Compound  Case  Functional  Remark  Piezoelectric constant e33 [C/m²]  Piezoelectric constant e31 [C/m²]  Piezoelectric constant e32 [C/m²]  Piezoelectric constant e15 [C/m²]  Piezoelectric constant e24 [C/m²]
polar Pca2₁ phase of ZrO2 with 9.38 cat.% Ce  0 GPa, Zr29Ce3O64 quasirandom supercell, single configuration, single domain, 1-axis on the long axis, 3-axis on the polarization vector as defined from cubic fluorite  GGA-PBEsol  not checked against measurements  -1.69  -1.38  -1.69  -0.18  0.79
polar orthorhombic (Pca21) HfO2 with Sc on 6.25% of the cation sites and F on 3.12% of the anion sites  0 GPa, Hf30Sc2O62F2 quasirandom supercell, single configuration, single domain, 1-axis on the long axis, 3-axis on the polarization vector as defined from cubic fluorite  LDA  not checked against measurements  -1.37  -1.25  -1.34  -0.18  0.64
Hf0.5Zr0.5O2 (polar orthorhombic Pca2₁) doped with La on 6.25% of the cation sublattice and charge-balanced by vacancies on 1.56% of O sites  ε_biax = +1%, (111) film, one Hf15Zr15La2O63 SQS, monodomain, axes: 1 long, 3 along P (P = 0 in fluorite)  GGA-PBEsol  not checked against measurements  -1.34  -1.86  -1.72  -0.32  0.68
HfO2 (polar orthorhombic Pca2₁) doped with Sr on 3.12% of the cation sublattice and charge-balanced by vacancies on 1.56% of O sites  ε_biax = -1%, (001) film, one Hf31SrO63 SQS, monodomain, axes: 1 long, 3 along P (P = 0 in fluorite)  LDA  not checked against measurements  -1.24  -0.88  -1.47  -0.06  0.69